DFT results

FeO2 [P2/c, No. 13] by r²SCAN+U → volumetric mass density 5.07 g cm⁻³, signed distance to the hull of all other phases (positive above) 207 meV/atom
TlCu2Se2 [I4/mmm, No. 139] by r2SCAN → net magnetic moment μ 0.00 μB per atom
K2CuVSe4 [Fddd, No. 70] by r²SCAN+rVV10 → net magnetic moment μ 0.00 μB per atom
VZn [P4/mmm, No. 123] by r2SCAN → highest magnetic moment on any atom 2.04 μB, μ_0M_s 0.00 T, abs(P(EF)) 0.0 %, energy gain of the FM state over the most stable alternative spin configuration -279.8 meV per magnetic atom
Bi2Ge2Se5 [P-3m1, No. 164] by r²SCAN+rVV10 → formation energy per atom -0.31 eV/atom
Ba2BN2Br [R-3m, No. 166] by r2SCAN → formation energy per atom -1.60 eV/atom
Pu2C3-type Ce2C3 by r2SCAN → formation energy per atom -0.37 eV/atom; vs expt.: formation enthalpy -42.2 kcal/mol (298 K)
Li3AsF6 [P1, No. 1] by r2SCAN → formation energy per atom -2.77 eV/atom